## Ta substitution for Si at the (011) TB of C54 TiSi2, one solute per 1.13 nm² of boundary, lattice parameters ordered a < b < c
r²SCAN results
remark: not checked against measurements
E_seg at the most stable segregation site, relative to a substitutional site in bulk TiSi2 (negative if bound): -0.11 eV